InAg<sub>2</sub>Au [I-4m2, No. 119], (100) surface, 4.2 Å film
functional: HSE06
remark: doubtful
average DOS within approximately ±0.2 eV of the Fermi level: 0.255 states/eV per atom

RuYSb<sub>2</sub> [P4/nmm, No. 129]
functional: HSE06
average DOS within approximately ±0.2 eV of the Fermi level: 0.301 states/eV per atom

SnAg<sub>3</sub>La<sub>4</sub> [I4/mmm, No. 139], (100) surface, 10.8 Å film
functional: r2SCAN
average DOS within approximately ±0.2 eV of the Fermi level: 1.016 states/eV per atom

Sc<sub>5</sub>MgN<sub>6</sub> [C2/m, No. 12], (010) surface, 14.2 Å film
functional: r2SCAN+rVV10
average DOS within approximately ±0.2 eV of the Fermi level: 0.327 states/eV per atom

W<sub>2</sub>NbS<sub>3</sub>Te<sub>3</sub> [Cm, No. 8]
functional: optB86b-vdW
average DOS within approximately ±0.2 eV of the Fermi level: 0.398 states/eV per atom

Al [I4/mmm]
functional: PBEsol
average DOS within approximately ±0.2 eV of the Fermi level: 0.405 states/eV per atom
mean Fermi velocity ⟨v<sub>F</sub>⟩: 14.57 10⁵ m/s

Sc2Au4ZnGa [R-3m], (10-10) surface, 5.3 Å film
functional: r2SCAN+SOC
average DOS within approximately ±0.2 eV of the Fermi level: 0.545 states/eV per atom

AlPd<sub>2</sub>Sc<sub>4</sub> [R-3m, No. 166], (0001) surface, 7.3 Å film
functional: HSE06
average DOS within approximately ±0.2 eV of the Fermi level: 0.584 states/eV per atom